Within WC, the (001) surface plane of Li2AgSn2 intermetallic [I41/amd, tetragonal] (5.0 Å thick film) (remark: doubtful: it includes the strain energy of another functional's geometry) is found to have a surface energy of 1.00 J/m2. In experiments on Ag (Fm-3m), the mean surface energy is 1.14 J/m². The (0001) surface of Ag [R-3m] (21.0 Å film) was studied in MEAM (force field), where its surface energy equals 0.82 J/m2. Within GGA-PBEsol, the (100) surface plane of TiSi (titanium monosilicide) [Cmmm, orthorhombic] (7.2 Å thick film) is found to have a surface energy of 1.76 J/m2. The (010) surface plane of Pb2ZrTiO6 (lead zirconate titanate 50/50) [Amm2, orthorhombic] (4.0 Å thick film) was studied in r²SCAN (remark: doubtful: it includes the strain energy of another functional's geometry), where its surface energy equals 1.13 J/m2. The (110) surface of Li4SrN2 [I41/amd] (5.4 Å film) was studied in MACE-MPA-0 (machine-learned potential), where its surface energy equals 1.03 J/m2. The (11-20) surface of NaNCO [R3m] (3.5 Å film) was studied in SevenNet-0 (machine-learned potential), where its surface energy equals 0.15 J/m2. a (010)-oriented AlBN2 surface [Pmc21, orthorhombic] (20.1 Å thick film) was studied in PW91 (remark: doubtful: it includes the strain energy of another functional's geometry), where its surface energy equals 2.74 J/m2. The (110) surface plane of CrB4 (chromium tetraboride) [Immm, orthorhombic] (4.8 Å thick film) was studied in BLYP (remark: doubtful: it includes the strain energy of another functional's geometry), where its surface energy equals 1.73 J/m2. a (100)-oriented Cd3SeS2 surface [Imm2, orthorhombic] (6.3 Å thick film) was studied in PET-OMat-S (machine-learned potential), where its surface energy equals 0.34 J/m2. The (100) surface plane of FeCoNi intermetallic [I4mm, tetragonal] (5.0 Å thick film) was studied in GGA-PBE, where its surface energy equals 2.36 J/m2. Within MS2, a (010)-oriented Tl3AsSe2S surface [Cm, monoclinic] (14.4 Å thick film) (remark: doubtful: it includes the strain energy of another functional's geometry) is found to have a surface energy of 0.24 J/m2. The (11-20) surface plane of Hf2CoAuSn2 intermetallic [R3m, rhombohedral] (4.4 Å thick film) was studied in GGA-PBEsol, where its surface energy equals 1.72 J/m2.